1. orthorhombic RuPdGe2 (ruthenium palladium germanide) in Pmn2_1, #31, biaxial ε_∥ = +1.5%, (100) plane: r²SCAN calculated band gap 0.0 eV
2. monoclinic LiCuO2 (lithium copper oxide) in C2/m, #12: PBEsol (remark: doubtful) calculated band gap 0.4 eV